Calculated properties

Within ωB97M-V//ωB97X-D3(BJ), the gas-phase dissociative electron attachment e⁻ + TiCl3(StBu) → TiCl2(StBu)⁻ + Cl (remark: not checked against measurements; far from the other functionals) is found to have a thermodynamic threshold energy at 0 K of 1.83 eV. the gas-phase electron-impact dissociative ionization TiCl2(NH3) + e⁻ → NH3⁺ + TiCl2 + 2e⁻ was studied in PBE0-D3(BJ)//ωB97X-D3(BJ) (remark: not checked against measurements), where its thermodynamic threshold energy at 0 K equals 11.31 eV. dissociative electron ionisation of an isolated MoSCl2 molecule giving neutral MoCl2, S⁺ and 2 outgoing electrons was studied in ωB97M-V//ωB97X-D3(BJ) (remark: not checked against measurements), where its thermodynamic threshold energy at 0 K equals 14.79 eV. Within ωB97M-V//ωB97X-D3(BJ), the gas-phase DEA channel Cu(CO)3 + e⁻ → Cu(CO)2⁻ + CO (remark: not checked against measurements) is found to have a thermodynamic threshold energy at 0 K of 0.17 eV.